Calculated properties

compound  space group  case  theory  theoretical gap between filled and empty levels [eV]
In4PAs2Sb  Amm2  -  GGA-PBEsol  0.030
In2GaP2Sb  P3m1, no. 156  neutral V_In (next to 1 P and 3 Sb), 24-atom cell  PBEsol+D3(BJ)  0.000